| Crystal | Symmetry | System | Method | Result |
|---|---|---|---|---|
| hexagonal boron nitride | - | +3% shear, axes [11-20] and [1-100] | r2SCAN+rVV10 | strain energy 8.999 meV atom⁻¹; shear stress τ 10.88 GPa |
| BeCd3S2Se2 | R3m | (10-10) plane strained biaxially by +1% | DFT-r2SCAN | strain energy 1.379 meV atom⁻¹; average in-plane stress (σxx + σyy)/2 (tensile > 0) 0.915 GPa |
| Si6GeC5 | P31m | +4.5% shear, axes [1-100] and [0001] | DFT-PBEsol | strain energy 8.488 meV atom⁻¹; shear stress τ 5.144 GPa |
| silver plumbite | C2/c | (010) plane strained biaxially by -1.2% | PET-OMat-S (machine-learned potential) | strain energy 1.310 meV atom⁻¹; average in-plane stress (σxx + σyy)/2 (tensile > 0) -0.932 GPa |